| crystal | space group | system | functional | remark | result |
|---|---|---|---|---|---|
| TiNbMo2 | Imm2 | (010) surface, 4.4 Å film | r2SCAN+rVV10 | - | density of states within about 0.2 eV of the Fermi level 1.222 states/eV per atom |
| BP | - | (110) film, about 8 Å thick, with Sb for the outermost P | DFT-LDA | - | density of states within about 0.2 eV of the Fermi level 0.257 states/eV per atom |
| Ni3Fe | Pmmn | (100)-oriented surface, 8.0 Å film | PW91 | - | density of states within about 0.2 eV of the Fermi level 1.039 states/eV per atom; spin polarisation near the Fermi level -64.81 %; largest spin moment on one atom 2.887 μB |
| FeB-type YNi | - | (010)-oriented surface, 4.1 Å film | DFT (PBEsol) | doubtful | density of states within about 0.2 eV of the Fermi level 0.462 states/eV per atom |
| La2NiS4 | I4/mmm | (100)-oriented surface, 7.0 Å film | PW91 | - | density of states within about 0.2 eV of the Fermi level 0.561 states/eV per atom; spin polarisation near the Fermi level -46.81 %; largest spin moment on one atom 0.599 μB |
| TaW | Cmmm | (100) surface, 6.5 Å film | DFT (r2SCAN) | - | density of states within about 0.2 eV of the Fermi level 1.380 states/eV per atom |
| AgCu2Sn | P-6m2 | (11-20)-oriented surface, 6.1 Å film | DFT (PBEsol) | doubtful: the cells may differ in a second way, such as a distortion that only some of them made, so their differences needn't come from the stated change | density of states within about 0.2 eV of the Fermi level 0.469 states/eV per atom |
| HfSeTe | P3m1 | 2D sheet, 1 layer | DFT (PBEsol) | - | density of states within about 0.2 eV of the Fermi level 0.187 states/eV per atom |